Simulation summary

| crystal | system | theory | remark | ΔE_B(Al 2p3/2) relative to the substrate line [eV] |
|---|---|---|---|---|
| bare (0001) surface of α-Al2O3 | surface Al atom (bonded to 3 O, and to F of the adsorbate; 0.3 Å above the adsorbate-free surface's top heavy atom) beside intact adsorbed ClF3, coverage 0.73 × 10¹⁴ cm⁻² | HSE06 ΔSCF on r2SCAN+rVV10 geometries | its lab check passed, but had no case like this; at best metastable, as a reacted form is lower | 0.09 |
| RuAl(110) (clean surface) | surface Al atom (bonded to 6 Ru and 2 Al, and to O of the adsorbate; 0.1 Å above the adsorbate-free surface's top heavy atom) beside intact adsorbed acetylacetone (enol), coverage 1.00 × 10¹⁴ cm⁻² | RPBE ΔSCF on r2SCAN+rVV10 geometries | its lab check passed, but had no case like this | 0.72 |